Computed values

hexagonal AsC₂SbTi₄ (#187) was studied in optB88-vdW, where its cell volume per atom equals 14.3 Å3/atom.
tetragonal Cr₃Ga₂Mn (#99) was studied in vdW-DF2, where its cell volume per atom equals 13.1 Å3/atom.
Within PBEsol, trigonal Cs₂La₂SSe₃ (#156) (+0.75% isotropic strain within the (0001) plane) is found to have a cell volume per atom of 34.2 Å3/atom.
monoclinic Ga₂MoTi₂ (#12) was studied in HSE06 (remark: doubtful: it relaxed to a cell whose proportions differ from the given one's by over 8%), where its cell volume per atom equals 15.6 Å3/atom.